## Nb4MoSi3C8 (space group P3m1)
PET-OMAD-S (machine-learned potential) results
cell volume per atom: 12 A^3/atom

## Ge2Os2Y (space group I4/mmm)
DFT-r2SCAN results
cell volume per atom: 18 A^3/atom

## B20 AlPt (space group P213), +1% uniaxial strain along [110]
MEAM (force field) results
cell volume per atom: 15 A^3/atom

## F6Rb3Sb (space group R3), +2% biaxial strain in the (0001) plane
DFT-r2SCAN results
cell volume per atom: 21 A^3/atom